DFT results

Sc2Ga4O9 (C2/m) by PBEsol-1/2 => excess of the least direct gap over the band gap in PBEsol-1/2 0.00 eV